Calculations on a surface O atom (bonded to 2 Al, and to W of the adsorbate; 0.2 Å above the adsorbate-free surface's top heavy atom) beside reacted WOCl4 (split into Cl2OW (on Al and O) and 2 × Cl (on Al)) on bare α-Al2O3(0001) (coverage 0.73 per nm²) with r2SCAN+rVV10 (remark: other products may be lower) yield a minimum bond distance r_min(O–Al) of 1.85 angstrom, a max. O-Al bond distance of 1.94 angstrom and a substrate–adsorbate bond distance d(O–W) of 2.03 angstrom.